Q: What does DFT-PBEsol give for Mo2Cr3Fe (space group R-3m) (on the lattice of Nb2Cr3Fe)?
A: The ⟨dNN⟩ is 2.527 Å and the average distance from the Mo site to its 16 nearest neighbors is 2.858 Å.

Q: What does DFT-r2SCAN give for tetragonal intermetallic HfTiNbSn (space group P4mm) ((001) in-plane biaxial strain of +1.6%, no out-of-plane cell relaxation)?
A: The DOS near EF (about ±0.2 eV) is 0.655 states/eV per atom, the average Fermi velocity is 3.837 10⁵ m/s, the E_strain is 8.679 meV/atom and the average in-plane normal stress (+ tensile, − compressive) is 4.296 GPa.

Task: estimate the MACE-MPA-0 (machine-learned potential) result for rhombohedral Re3ZrS4Te4 (space group R3m).
Answer: atomic volume 23.2 A^3/atom

Q: What does DFT (LDA) give for monoclinic C4H10Se (space group P21) (at 2 GPa)?
A: The effective mass of electrons is 0.90 mₑ.

Q: What does SevenNet-0 (machine-learned potential) give for trigonal intermetallic Ta4V5 (space group P-3m1) (at the lattice parameters of Ta4Nb5)?
A: The Hill shear modulus is 20.49 GPa, the Hill-averaged Young's modulus is 57.11 GPa, the C11 is 110.6 GPa, the C12 is 73.41 GPa, the C13 is 76.71 GPa and the C33 is 133.4 GPa.

Task: estimate the MACE-MPA-0+D3(BJ) (machine-learned potential) result for rhombohedral indium copper sulfide InCuS2 (space group R-3m).
Answer: Hill shear modulus 12.22 GPa, Hill-averaged Young's modulus 34.50 GPa, C11 78.62 GPa, C12 40.19 GPa, C13 45.78 GPa and C33 223.3 GPa

Q: What does DFT-PBEsol give for orthorhombic intermetallic WCrPd6 (space group Pmm2)?
A: The net magnetic moment μ is 0.00 Bohr magnetons per atom.

Q: What does rev-vdW-DF2 give for NbTi2Te6 (space group C2/m)?
A: The DOS near EF (about ±0.2 eV) is 0.659 states/eV per atom.